Simulation summary

Crystal, Space group, System, Method, Remark, Result
PbSnS2, C2/m, "(010) surface, 6.2 Å film", LDA, -, electron affinity 4.09 eV
OsTlO3, R-3, "(11-20) surface, 10.7 Å film", GGA-PBEsol, -, electron affinity 4.18 eV
lithium barium strontium antimonide (Li₂BaSrSb₂), P3̄m1, "(112̄0) surface, 7.2 Å thick", r²SCAN, -, ionization potential 3.63 eV
NbRuGe, P-6m2, "neutral Ru vacancy, 36-atom cell, from the pure elements", r2SCAN+D3(BJ)-ATM, doubtful, defect formation energy 2.39 eV
thallium gold oxide (TlAu₃O₆), C2/m, -, rVV10, -, volume 14.9 Å³ per atom
orthorhombic MnAl₆, -, "point defect In(Al) (site 1 of 3), substitution level 1/24", TM, doubtful: it includes the strain energy of another functional's geometry, substitution energy 0.86 eV
CoNi2, Immm, -, MACE-MPA-0 (machine-learned potential), -, shear modulus (Hill average) 111.0 GPa; Young's modulus (Hill average) 285.3 GPa; Poisson's ratio (Hill average) 0.284; longitudinal speed of sound in a polycrystal 6.433 km/s; transverse speed of sound in a polycrystal 3.530 km/s; elastic Debye temperature 527.6 K
magnesium scandium selenide (MgSc₅Se₆), C2/m, "(010) surface, 17.2 Å thick", r2SCAN+D3(BJ)-ATM, doubtful: it includes the strain energy of another functional's geometry, surface energy 1.07 J/m²
FeRh4ZnIn2, P4/mmm, -, SOGGA, doubtful: it includes the strain energy of another functional's geometry, energy of formation -0.32 eV per atom
HfTiBi, Pnma, "(010) surface, 7.6 Å film", rev-vdW-DF2, -, density of states within about 0.2 eV of the Fermi level 1.251 states/eV per atom
lead tin sulfide (Pb₅Sn₂S₇), P1̄, "(001) surface, 9.2 Å thick", HSE12s, -, ionization potential 4.95 eV
Ca₆Sn₂NF, I4/mmm, "point defect As(Sn), substitution level 1/6", LDA, doubtful: it includes the strain energy of another functional's geometry, substitution energy -0.01 eV